{"compound": "Fe₁₃CoIr₂", "space_group": "P4/mmm", "method": "r²SCAN", "longitudinal sound velocity vl (polycrystalline) [km s⁻¹]": 5.712, "polycrystalline transverse sound velocity [km s⁻¹]": 3.044, "θD from the mean sound velocity [K]": 440.7}
{"compound": "V₄CrIr₅", "space_group": "P4/mmm", "method": "PET-OMat-S (machine-learned potential)", "elastic stiffness coefficient c44 [GPa]": 156.6, "Poisson's ratio (Voigt–Reuss–Hill average)": 0.286, "longitudinal sound velocity vl (polycrystalline) [km s⁻¹]": 5.303, "polycrystalline transverse sound velocity [km s⁻¹]": 2.902, "θD from the mean sound velocity [K]": 402.0}
{"compound": "Rb₂LiCrBr₆", "space_group": "P-3m1", "system": "(10-10) surface plane, 18.9 Å thick film", "method": "MS1", "remark": "doubtful: it includes the strain energy of another functional's geometry", "surface formation energy [J/m^2]": 0.10}
{"compound": "ordered Mg₀.₅Hg₀.₅S", "space_group": "R-3m", "system": "neutral sulfur self-interstitial, 28-atom supercell", "method": "r²SCAN", "largest host-atom relaxation distance [Å]": 1.009}
{"compound": "TiMoS₂Se₂", "space_group": "P3m1", "system": "sulfur-site phosphorus (next to 3 Ti), 1 in every 8 substituted", "method": "PET-OMAD-S (machine-learned potential)", "remark": "doubtful: it includes the strain energy of another functional's geometry", "energy of substitution [eV]": 2.17}
{"compound": "Ga3Al2P3Sb2", "space_group": "R3m", "system": "(11-20) surface, 8.1 Å film", "method": "r2SCAN+SOC", "CBM depth below vacuum [eV]": 4.05}
{"compound": "La₂Pd₄Ge₃Si", "space_group": "P-4m2", "system": "palladium-site silver (site 1 of 3), 1 in every 16 substituted", "method": "PET-MAD-S 1.6 (machine-learned potential)", "energy of substitution [eV]": 1.07}
{"compound": "GeSi₂O₆", "space_group": "C2/c", "method": "GGA-PBEsol", "enthalpy of formation [eV atom⁻¹]": -2.44}